DFT results

Task: estimate the PBEsol on HSE06 geometries result for the complex formed by a substitutional Ge impurity and a native Si interstitial in diamond cubic silicon (Fd-3m) (charge +1, spin 1/2, about Cs symmetry, nucleus: Si with 4 Si at 2.35 to 2.37 Å, 4.48 Å from the atom with the most spin, mean of 2 alike) (remark: this charge is never the stable one; the isotropic part lacks core polarization).
Answer: isotropic ²⁹Si hyperfine coupling a -59.4 MHz and axial ²⁹Si hyperfine coupling b (A∥ = a + 2b) -1.65 MHz